When Pt2NiAgCu8 (P2/m) is calculated with MACE-MPA-0 (machine-learned potential), the mean atomic volume is 13.1 Å³ per atom.

We ran r2SCAN on Ir2Ta (Pnma) and found that its E<sub>form</sub> is -0.67 eV atom⁻¹.

We ran PET-OMat-S (machine-learned potential) on Ni<sub>5</sub>Al<sub>6</sub> (#71) ((001)-plane biaxial strain: +2%) and found that its strain energy is 8.236 meV per atom and its mean in-plane stress σ<sub>∥</sub> (positive = tensile) is 4.922 GPa.

We ran GW (G₀W₀@r2SCAN) on K<sub>4</sub>CdCl<sub>6</sub> (potassium hexachlorocadmate) (#167) ((0001)-plane biaxial strain: -1.5%) and found that its theoretical min. direct gap is 6.962 eV.

We ran HSE06 on LaCoGaSi (#63) and found that its near-Fermi-level density of states (DOS, window half-width ≈ 0.2 eV) is 0.622 states/eV per atom.

We ran r2SCAN on Fe9Co2Mn (P4/mmm) and found that its shear sound speed (polycrystalline) is 3.312 km s⁻¹ and its Debye temperature derived from elastic moduli is 483.2 K.

We ran PET-OMat-S (machine-learned potential) on Nb<sub>4</sub>Sn<sub>4</sub>BiSb<sub>3</sub> (#107) (remark: without LO-TO splitting) and found that its highest phonon wavenumber at q = 0 (without LO–TO splitting) is 242 1/cm.

We ran r2SCAN on Fe<sub>4</sub>CoMn<sub>4</sub> (#139) and found that its near-Fermi-level density of states (DOS, window half-width ≈ 0.2 eV) is 1.679 states/eV per atom.